DFT results

According to RPBE, the (001) surface of tetragonal V₈Si₈As₇Te (#99) (slab: large) has an energy of hydrogen adsorption with the revised Perdew–Burke–Ernzerhof (RPBE) functional of 0.03 eV, a *OH adsorption energy ΔE from RPBE of 0.35 eV and a RPBE adsorption energy difference ΔE_H − ΔE_OH of -0.33 eV.
According to RPBE, Sc4ZrN5 (Cmmm) has an energy of hydrogen adsorption with the revised Perdew–Burke–Ernzerhof (RPBE) functional of 0.27 eV.
According to RPBE, the (001) surface of tetragonal CeFe₂P₂ (#139) has an energy of hydrogen adsorption with the revised Perdew–Burke–Ernzerhof (RPBE) functional of -0.50 eV, an energy of nitrogen adsorption with the revised Perdew–Burke–Ernzerhof (RPBE) functional of -1.23 eV and a RPBE adsorption energy difference E_ads(H) − E_ads(N) of 0.73 eV.
At the RPBE level, the (110) surface of tetragonal HfTaC₂ (#129) shows an energy of hydrogen adsorption with the revised Perdew–Burke–Ernzerhof (RPBE) functional of 0.01 eV.
According to RPBE, ScTi5N4 (C2/m) has an energy of hydrogen adsorption with the revised Perdew–Burke–Ernzerhof (RPBE) functional of -0.77 eV.
At the RPBE level, the (101) surface of orthorhombic CoNiGeAs (#31) (slab: large) shows an energy of hydrogen adsorption with the revised Perdew–Burke–Ernzerhof (RPBE) functional of -0.02 eV, an energy of oxygen adsorption with the revised Perdew–Burke–Ernzerhof (RPBE) functional of 0.90 eV and a RPBE adsorption energy difference E_ads(H) − E_ads(O) of -0.92 eV.
At the RPBE level, the (0001) surface of Ti4Ta2Sn3C4 (P-6m2) (slab: large) shows an energy of hydrogen adsorption with the revised Perdew–Burke–Ernzerhof (RPBE) functional of 0.29 eV, an energy of oxygen adsorption with the revised Perdew–Burke–Ernzerhof (RPBE) functional of 1.16 eV and a RPBE adsorption energy difference E_ads(H) − E_ads(O) of -0.87 eV.
According to RPBE, the (010) surface of orthorhombic Sm₃Co₂Ge₃ (#63) has an energy of hydrogen adsorption with the revised Perdew–Burke–Ernzerhof (RPBE) functional of -0.50 eV, an energy of sulfur adsorption with the revised Perdew–Burke–Ernzerhof (RPBE) functional of -2.30 eV and a RPBE adsorption energy difference E_ads(H) − E_ads(S) of 1.80 eV.
According to RPBE, tetragonal RhIrGa₂ (#123) (slab: large) has an energy of hydrogen adsorption with the revised Perdew–Burke–Ernzerhof (RPBE) functional of -0.46 eV, an energy of sulfur adsorption with the revised Perdew–Burke–Ernzerhof (RPBE) functional of -1.08 eV and a RPBE adsorption energy difference E_ads(H) − E_ads(S) of 0.63 eV.
According to RPBE, the (001) surface of monoclinic ScHf₈TiN₁₂ (#8) has an energy of hydrogen adsorption with the revised Perdew–Burke–Ernzerhof (RPBE) functional of -0.54 eV.
According to RPBE, the (0001) surface of trigonal Ti₃Cu₁₆O (#147) has an energy of hydrogen adsorption with the revised Perdew–Burke–Ernzerhof (RPBE) functional of -0.08 eV, an energy of chlorine adsorption with the revised Perdew–Burke–Ernzerhof (RPBE) functional of -0.86 eV and a RPBE adsorption energy difference E_ads(H) − E_ads(Cl) of 0.78 eV.
According to RPBE, the (100) surface of MnCoNiGa (P42/mmc) has an energy of hydrogen adsorption with the revised Perdew–Burke–Ernzerhof (RPBE) functional of -0.67 eV, an energy of nitrogen adsorption with the revised Perdew–Burke–Ernzerhof (RPBE) functional of -0.99 eV and a RPBE adsorption energy difference E_ads(H) − E_ads(N) of 0.31 eV.
At the RPBE level, the (001) surface of tetragonal TaGe₂ (#139) shows an energy of hydrogen adsorption with the revised Perdew–Burke–Ernzerhof (RPBE) functional of -0.07 eV, an energy of chlorine adsorption with the revised Perdew–Burke–Ernzerhof (RPBE) functional of -0.75 eV and a RPBE adsorption energy difference E_ads(H) − E_ads(Cl) of 0.68 eV.
According to RPBE, the (010) surface of B33 HfNi (#63) has an energy of hydrogen adsorption with the revised Perdew–Burke–Ernzerhof (RPBE) functional of -0.66 eV.
At the RPBE level, tetragonal AgZnSn₂As₄ (#82) (slab: large) shows an energy of hydrogen adsorption with the revised Perdew–Burke–Ernzerhof (RPBE) functional of -0.54 eV, an energy of chlorine adsorption with the revised Perdew–Burke–Ernzerhof (RPBE) functional of -0.82 eV and a RPBE adsorption energy difference E_ads(H) − E_ads(Cl) of 0.28 eV.
At the RPBE level, ZnTiN2 (Pna21) shows an energy of hydrogen adsorption with the revised Perdew–Burke–Ernzerhof (RPBE) functional of -0.80 eV.
At the RPBE level, the (112̄0) surface of trigonal MgNi₂Ge₂ (#164) shows an energy of hydrogen adsorption with the revised Perdew–Burke–Ernzerhof (RPBE) functional of -0.05 eV.
According to RPBE, the (001) surface of W2CoGa (P4/nmm) (slab: large) has an energy of hydrogen adsorption with the revised Perdew–Burke–Ernzerhof (RPBE) functional of -0.21 eV.
According to RPBE, the (101) surface of NaPtCu (Imma) has an energy of hydrogen adsorption with the revised Perdew–Burke–Ernzerhof (RPBE) functional of -0.34 eV, a *OH adsorption energy ΔE from RPBE of -0.77 eV and a RPBE adsorption energy difference ΔE_H − ΔE_OH of 0.43 eV.
According to RPBE, the (112̄0) surface of hexagonal ZrZnIn (#194) (slab: large) has an energy of hydrogen adsorption with the revised Perdew–Burke–Ernzerhof (RPBE) functional of -0.76 eV, a *CO adsorption energy ΔE from RPBE of -1.59 eV and a RPBE adsorption energy difference ΔE_H − ΔE_CO of 0.82 eV.
At the RPBE level, the (201) surface of tetragonal Mn₅Ga₂Ge (#123) (slab: large) (remark: relaxed again into space group P4mm) shows an energy of hydrogen adsorption with the revised Perdew–Burke–Ernzerhof (RPBE) functional of -0.65 eV, an energy of nitrogen adsorption with the revised Perdew–Burke–Ernzerhof (RPBE) functional of -1.02 eV and a RPBE adsorption energy difference E_ads(H) − E_ads(N) of 0.37 eV.
According to RPBE, the (110) surface of alpha-Rh₂As has an energy of hydrogen adsorption with the revised Perdew–Burke–Ernzerhof (RPBE) functional of -0.31 eV.
At the RPBE level, the (0001) surface of trigonal Fe₂Sb (#164) (slab: large) shows an energy of hydrogen adsorption with the revised Perdew–Burke–Ernzerhof (RPBE) functional of -0.49 eV, an energy of chlorine adsorption with the revised Perdew–Burke–Ernzerhof (RPBE) functional of -1.18 eV and a RPBE adsorption energy difference E_ads(H) − E_ads(Cl) of 0.69 eV.
At the RPBE level, the (001) surface of Fe3Co2Si5 (P212121) shows an energy of hydrogen adsorption with the revised Perdew–Burke–Ernzerhof (RPBE) functional of -0.19 eV, an energy of nitrogen adsorption with the revised Perdew–Burke–Ernzerhof (RPBE) functional of 0.18 eV and a RPBE adsorption energy difference E_ads(H) − E_ads(N) of -0.37 eV.